Calculated properties

At the MACE-MPA-0 (machine-learned potential) level, the neutral vanadium self-interstitial in VInMgCl6 in P312 (27-atom host supercell, chemical potentials taken from the elemental phases) (remark: doubtful: it relaxed to a cell whose proportions differ from the given one's by over 8%) shows a formation enthalpy of -0.28 eV.
At the r²SCAN+D3(BJ) level, substitutional bromine on the selenium site (Br_Se) (site 2 of 2) in ordered WS0.5SeTe0.5 in P3m1 (1/8 substitution) shows a lattice parameter along the a axis of 3.331 Å, a cell length c of 13.20 Å, a ⟨d⟩ from the doped site to its 3 NNs of 2.669 Å and a per-atom volume change ΔV/V0 of 0.749 %.
At the HSE06 level, neutral antisite scandium on the lanthanum sublattice (Sc_La) (site 1 of 2) in ScY2La3Te6 in C2/m (36 atoms/cell) shows a density of states within about 0.4 eV of the Fermi energy of 0.570 states/eV per atom.
According to PBEsol, a neutral carbon monovacancy (V_C) (site 3 of 6) in ordered NbW1.5Mo0.5C3 in Pmm2 (48 atoms/cell) has a density of states within about 0.4 eV of the Fermi energy of 0.430 states/eV per atom.
At the PBEsol level, NbTaVC3 in I4mm shows a density of states within about 0.2 eV of the Fermi energy of 0.416 states/eV per atom.
According to MACE-MPA-0 (machine-learned potential), Bi2AlSe4 in Pbam has a VRH shear modulus G of 14.77 GPa, a Hill Young's modulus EH of 37.43 GPa, a frequency of the highest optical mode at Γ in the computed cell of 253.2 cm-1, a VRH Poisson's ratio of 0.267, a longitudinal wave speed cL in a polycrystal of 2.639 km s⁻¹ and a transverse elastic wave velocity in the polycrystal of 1.487 km s⁻¹.
At the DD-RSH-CAM level, Mg substituting for Hf in HfGeO4 in I41/a (1 in 4) shows a calculated largest gap near EF of 4.407 eV, a calculated E_LUMO − E_HOMO of 1.930 eV, a cell spin magnetic moment of 2 μ_B and a maximum atom-resolved spin moment of 0.695 μ_B.
According to SevenNet-l3i5 (machine-learned potential), Li2Ba2ThS5 in C2/m has an E_form of -1.88 eV/atom.
At the PBEsol level, GaSc4GeC2 in P-6m2 shows an elastic stiffness c33 of 207.1 GPa, an elastic stiffness c44 of 56.64 GPa, a VRH Poisson's ratio of 0.233, a longitudinal wave speed cL in a polycrystal of 6.551 km s⁻¹, a transverse elastic wave velocity in the polycrystal of 3.868 km s⁻¹ and a ΘD (elastic) of 500.9 K.
According to vdW-DF, Ir6RuMnNb4 in C2/m has a magnetic moment per atom of 0.14 μB/atom.
According to SOGGA, a neutral silver monovacancy (V_Ag) (next to 5 Ag and 7 Pd) in Ag5Pd7 in Pmm2 (36-atom host supercell, Pd-rich regime) (remark: doubtful: it includes the strain energy of another functional's geometry) has a formation enthalpy of 1.79 eV.
According to r²SCAN+rVV10, Al2InNi3 in P4/mmm (remark: doubtful: it includes the strain energy of another functional's geometry) has an E_form of -0.49 eV/atom.